Computed values

With r2SCAN+U, we obtain for FeAs2O6 in C2/m an energy of formation of -1.50 eV/atom.